DFT results

| Crystal | Space group | Functional | Result |
|---|---|---|---|
| K₂SnO₃ | Pnma | r²SCAN | compression modulus 52 GPa |
| Ni₉Si₄B₂ | I-42m | r²SCAN | cell volume per atom 10.1 Å^3/atom |
| CsBa₂Au₅Sn | P3m1 | GGA-PBE | net spin moment 0.06 Bohr magnetons per atom |
| Ra₅Nb₂O₁₀ | C2 | r²SCAN | net spin moment 0.00 Bohr magnetons per atom |